Simulation summary

compound; system; method; remark; result
HfO2 on GaN(0001); "N atom (bonded to 3 Ga at 1.85 to 1.86 Å; 0.0 Å from the defect's centre; 1.1 Å into the GaN from the interface at the N face (000-1) of GaN) at an N dangling bond (backed by three Ga) (charge -1; 1.1 Å into the GaN from the interface at the N face (000-1) of GaN) in a stack"; HSE06 hybrid DFT; one small model of the interface; N IAO charge (ground state) -0.93 e
cubic ZnS (F-43m) doped with Ga on 1.56% of the Zn sites (4.0×10²⁰ cm⁻³); periodic dopants in charge state q = 0, undoped lattice parameters from r2SCAN, w/o SOC; r2SCAN meta-GGA; not checked against measurements; "mean energy of the minority-spin Ga s level in the conduction band (above the valence band edge) 3.07 eV; bottom of the minority-spin Ga s level in the conduction band (above the valence band edge) 2.95 eV; top of the minority-spin Ga s level in the conduction band (above the valence band edge) 3.13 eV; filling of the minority-spin Ga s level in the conduction band 0.0 %; share on Ga of the minority-spin Ga s level in the conduction band 34 %"